DFT results

[r2SCAN ΔSCF] InGaZnO₄ quenched into the amorphous state at 270 K ps⁻¹, O atom (of a hydroxyl; neighbours Zn at 1.95 Å (which has 4 O), Zn at 2.11 Å (5 O), In at 2.35 Å (5 O); H at 0.972 Å; 0.97 Å from the defect) at interstitial H (charge -1; as a hydroxyl; nearest metals Zn at 2.4 Å, Zn at 2.5 Å, In at 2.7 Å, In at 2.8 Å and Ga at 3.2 Å) (remark: a learned potential made the glass; metals trap two of the electrons, and in HSE06 such forms are almost never as stable as charge +1; without the cell's charged background, about 0.2 eV higher per unit of positive charge): O 1s binding energy relative to the average for oxygen in the defect-free film = 1.46 eV
[r2SCAN ΔSCF] amorphous In-Ga-Zn-O (In:Ga:Zn = 1:4:1), O atom (neighbours Ga at 1.89 Å (which has 4 O), Ga at 1.90 Å (5 O), In at 2.18 Å (6 O)), pristine, quenched model 1 (remark: not checked against measurements; a learned potential made the glass): O 1s binding energy relative to the average for oxygen in the defect-free film = 0.06 eV